First-principles data

## zinc blende GeSi [F-43m], substitutional Er on the Ge site
DD-RSH-CAM results
nearest-neighbour Er–Si distance, charge state +1: 2.69 Å
erbium displacement from the lattice site in the +1 charge state: 1.06 Å
nearest-neighbour Er–Si distance, charge state 0: 2.71 Å
erbium displacement from the lattice site in the 0 charge state: 1.09 Å
nearest-neighbour Er–Si distance, charge state -1: 2.74 Å
erbium displacement from the lattice site in the -1 charge state: 1.08 Å